Calculated properties

Compound & Space group & Case & Method & Result \\
\hline
AlH3 & R-3c & at 4.5 GPa & DFT (PBEsol) & G_H 57.10 GPa; modulus of elasticity (Hill average) 129.7 GPa; elastic constant C11 123.1 GPa; elastic constant C12 7.43 GPa; elastic constant C13 32.92 GPa \\
Li3Sb & Fm-3m & -1.6% biaxial strain in the (001) plane & DFT (r2SCAN) & electron band mass 0.37 mₑ \\